{"formula": "Ir2CuB", "sg": "P63/mmc", "xc": "r²SCAN", "E_f [eV/atom]": -0.1}
{"formula": "vimsite (CaB2O2(OH)4)", "xc": "r²SCAN", "E_f [eV/atom]": -2.1}
{"formula": "Ca15MgIn31AlO64", "sg": "R3m", "xc": "r²SCAN", "E_f [eV/atom]": -2.3}
{"formula": "CaMoS4", "sg": "C2/m", "xc": "r²SCAN", "E_f [eV/atom]": -1.1}
{"formula": "TaMoO4", "sg": "P-1", "xc": "HSE", "E_f [eV/atom]": -2.4}
{"formula": "In2WO4", "sg": "Fd-3m", "xc": "r²SCAN", "E_f [eV/atom]": -1.6}
{"formula": "Th4Al3", "sg": "I-43d", "xc": "r²SCAN+rVV10", "E_f [eV/atom]": -0.1}
{"formula": "HfTi2Ir5", "sg": "Amm2", "xc": "r²SCAN", "E_f [eV/atom]": -0.9}
{"formula": "Ba2C7O", "sg": "C2/m", "xc": "r²SCAN", "E_f [eV/atom]": -0.6}
{"formula": "Rb15Ag8Tb8CuCl48", "sg": "R3", "xc": "GGA-PBEsol", "E_f [eV/atom]": -1.8}
{"formula": "LiGdHg10Se4S8", "sg": "P1", "xc": "r²SCAN+rVV10", "E_f [eV/atom]": -0.5}
{"formula": "NiRh2O4", "sg": "Imma", "xc": "r²SCAN+U", "E_f [eV/atom]": -1.0}
{"formula": "BaLa3Sc2Mg2Ge4H3", "sg": "P4/nmm", "xc": "r²SCAN", "E_f [eV/atom]": -0.8}
{"formula": "Ba5La3Sb6", "sg": "Pc", "xc": "r²SCAN+rVV10", "E_f [eV/atom]": -1.4}
{"formula": "CsK3Mg4F12", "sg": "Cmcm", "xc": "r²SCAN+rVV10", "E_f [eV/atom]": -3.6}
{"formula": "KPt2Sn", "sg": "Pmmn", "xc": "r²SCAN", "E_f [eV/atom]": -0.4}
{"formula": "Li2CN2", "sg": "I4/mmm", "xc": "r²SCAN", "E_f [eV/atom]": -0.8}
{"formula": "Zr2N", "sg": "Fd-3m", "xc": "r²SCAN", "E_f [eV/atom]": -1.3}
{"formula": "CrSi2-type WAl2", "sg": "P6222", "xc": "r²SCAN", "E_f [eV/atom]": 0.0}
{"formula": "W2O5", "sg": "P2/m", "xc": "r²SCAN+U", "E_f [eV/atom]": -2.1, "experiment": "W2O5 (phase not stated): formation enthalpy -1419.2 kJ/mol, or -2.1013 eV/atom"}
{"formula": "Y7Te8I5", "sg": "P1", "xc": "r²SCAN+rVV10", "E_f [eV/atom]": -1.6}
{"formula": "RbAu5", "sg": "P6/mmm", "xc": "r²SCAN", "E_f [eV/atom]": -0.2}
{"formula": "W7Re2B4C7", "sg": "P3m1", "xc": "r²SCAN", "E_f [eV/atom]": -0.2}
{"formula": "Fe2OsAlGe2", "sg": "I4mm", "xc": "r²SCAN", "E_f [eV/atom]": -0.1}
{"formula": "Cu3Sn", "sg": "P4/nmm", "xc": "r²SCAN", "E_f [eV/atom]": 0.1, "experiment": "Cu3Sn (ε): formation enthalpy -31 kJ/mol (298 K)"}
{"formula": "Ac3AlTe6", "sg": "P21212", "xc": "r²SCAN", "E_f [eV/atom]": -1.6}
{"formula": "Ti4Ni15Si", "sg": "P4/m", "xc": "r²SCAN", "E_f [eV/atom]": -0.4}
{"formula": "Pt2GaGe", "sg": "Pmn21", "xc": "r²SCAN", "E_f [eV/atom]": -0.6}
{"formula": "Gd7Cu16MgO32", "sg": "P1", "xc": "r²SCAN+U", "E_f [eV/atom]": -1.8}
{"formula": "Li4MgO3", "sg": "Ibca", "xc": "HSE", "E_f [eV/atom]": -2.1}
{"formula": "Fe2P-type Pt2Ge", "xc": "r²SCAN", "E_f [eV/atom]": -0.4}
{"formula": "Co4IrPt4", "sg": "Cmcm", "xc": "r²SCAN", "E_f [eV/atom]": -0.1}